Simulation summary

According to r²SCAN, the (11-20) surface plane of RhTeS2 (R-3m) (film thickness 7.1 Å) has a density of states within about 0.2 eV of the Fermi level of 0.291 states/eV per atom.

According to r²SCAN, iodine replacing selenium (I_Se) in Y5SnSe4 (I4/m) (site fraction 1/12) has a substitution energy of 2.37 eV.